DFT results

r2SCAN+D3(BJ)-ATM run on monoclinic hafnium trisulfide (P21/m), lutetium-for-hafnium substitution (LuHf), 1 in 8 (remark: doubtful: the moment doesn't fit the electron count, so bands are partly filled on this k-mesh) finished: total spin moment m_s of the cell = 0.888 μ_B, largest local magnetic moment (spin contribution) = 0.072 μ_B
PBEsol run on rhombohedral tristrontium dibismuthide (R-3c) finished: calculated largest gap near E_F = 0.552 eV, calculated E_LUMO − E_HOMO = 0.552 eV
PBEsol run on Hf2Co4Ga3 (C2/m), (010) surface, 4.3 Å film finished: calculated E_g = 0.0 eV
PET-OMat-S (machine-learned potential) run on tetragonal Ga5 Ti2 (P4/mbm) finished: E_f = -0.4 eV per atom
SCAN+rVV10 run on fcc elemental silver, zirconium substitutional (ZrAg), 1 in 27 (remark: doubtful) finished: density of states within about 0.4 eV of the Fermi energy = 0.381 states/eV per atom
HISS+SOC run on BaCu2In (R-3m), (11-20) surface, 9.0 Å film (remark: doubtful: it includes the strain energy of another functional's geometry) finished: E_surf = 0.8 J m⁻²
PET-OMat-S (machine-learned potential) run on cubic Ir1 Mg1 Ni1 Sc1 (F-43m) finished: longitudinal wave speed c_L in a polycrystal = 4.705 km s⁻¹, transverse sound velocity v_t of the polycrystalline aggregate = 2.365 km s⁻¹, θ_D from elastic constants = 316.4 K
PBEsol run on orthorhombic Cd1 K1 Mg3 P3 (Pmm2) finished: volume = 23 Å³/atom